DFT results

Compound	Case	Theory	Remark	Result
Si(110) surface with every top-layer atom capped by a single H	one impact of a neutral 25 eV Ar atom, incident along the normal, aimed at a point 0.1 Å from the highest Si atom, on a line that passes 0.91 Å from H 1.2 Å above the top and 0.10 Å from Si at the top, slab at 0 K, depths below the host's highest atom, negative above it	r²SCAN molecular dynamics	one trajectory, not a mean	projectile depth at 1.2 fs -4.04 Å; projectile depth at 7.1 fs -3.39 Å; projectile depth at 13.1 fs -2.74 Å; projectile depth at 19.7 fs -2.05 Å; projectile depth at 26.9 fs -1.41 Å; projectile depth at 28.4 fs -1.31 Å
hydroxylated monoclinic HfO2(001), with 7.6 bridging OH per nm², after adding 7.6 HF per nm²	one impact of a neutral 50 eV Ar atom, incident along the normal, aimed at a point 0.1 Å from the highest Hf atom, on a line that passes 0.70 Å from F at the top and 1.99 Å from H at the top, slab at 0 K, depths below the host's highest atom, negative above it	r²SCAN molecular dynamics	one trajectory, not a mean	projectile depth at 0.8 fs -3.19 Å; projectile depth at 5 fs -2.54 Å; projectile depth at 9.2 fs -1.89 Å; projectile depth at 13.4 fs -1.27 Å; projectile depth at 16.1 fs -0.93 Å; projectile depth at 19.1 fs -0.62 Å